Simulation summary

| compound | space group | case | method | remark | result |
|---|---|---|---|---|---|
| SrRhAs | P63/mmc | (11-20) surface, 8.3 Å film | PBEsol | - | density of states within about 0.2 eV of the Fermi level 0.648 states/eV per atom |
| (110) orthorhombic ZrSnTe₄ surface | Imma, orthorhombic | 11.2 Å film | HSE06 | doubtful: this k-mesh is coarse for a metal | ionization energy 5.7 eV |
| (001) monoclinic Nb₄Ru surface | C2/m, monoclinic | 8.5 Å film | HSE06 | - | work function 3.7 eV |
| (0001) rhombohedral TaRh₃ surface | R-3m, rhombohedral | 11.0 Å film | HSE06 | - | computed band gap 0.0 eV |
| monoclinic Ba₂Au₆Tl₃In₃ | Pm, monoclinic | - | TM | - | density of states within about 0.4 eV of the Fermi level 0.380 states/eV per atom |
| (11-20) trigonal Pd₂AuCuSn₄ surface | P-3m1, trigonal | 10.3 Å film | LDA | - | computed band gap 0.0 eV |
| (010) triclinic BaVSn₂F₈ surface | P-1, triclinic | 5.5 Å film | PBEsol | - | electron affinity 2.6 eV |
| Cs2PdS2 | Cmc21 | (010) surface, 12.5 Å film | HSE06 | - | ionization energy 3.3 eV |